| Crystal | Symmetry | System | Functional | Remark | Result |
|---|---|---|---|---|---|
| MgZnSc₄O₈ | F-43m, cubic | under uniaxial strain of +2.4% in the [001] direction, other dimensions fixed | GLLB-SC | doubtful | hole mass (harmonic mean over directions) 1.332 m_e |
| Li₂TaNbO₆ | R3, rhombohedral | uniaxially strained by +2.4% along [11-20] | PBEsol | - | hole mass (harmonic mean over directions) 2.063 m_e; energy relative to the unstrained cell 3.189 meV/atom; uniaxial stress, positive in tension 4.402 GPa |
| Rb₂CaSnBr₆ | P4/mmm, tetragonal | - | PBE | - | hole mass (harmonic mean over directions) 0.148 m_e |
| Sr₂HfTiO₆ | I4/m, tetragonal | - | PBEsol | doubtful | hole mass (harmonic mean over directions) 1.885 m_e |
| KNaZn₂F₆ | Fm-3m, cubic | uniaxially strained by +3% along [001] | PBE | doubtful | hole mass (harmonic mean over directions) 1.126 m_e |
| CsN3 | P4/mmm | - | r²SCAN | - | hole mass (harmonic mean over directions) 2.094 m_e |
| LaTaO₄ (lanthanum tantalate) | P-4m2, tetragonal | - | LDA | - | hole mass (harmonic mean over directions) 3.666 m_e |
| BaSr2Zn3O6 | C2 | - | PBEsol | - | hole mass (harmonic mean over directions) 2.243 m_e |
| Si3CO8 | C2/m | - | optB86b-vdW | - | hole mass (harmonic mean over directions) 1.579 m_e |
| Ge₃Si₃N₈ | C2, monoclinic | - | PBEsol | doubtful | hole mass (harmonic mean over directions) 1.361 m_e |
| MgSiO₃ (magnesium metasilicate) | C2/m, monoclinic | uniaxially strained by +2.25% along [010] | PBE | doubtful | hole mass (harmonic mean over directions) 2.612 m_e |
| ScIn₂GaO₆ | R3, rhombohedral | uniaxially strained by -1% along [1-100] | PBEsol | doubtful | hole mass (harmonic mean over directions) 1.967 m_e |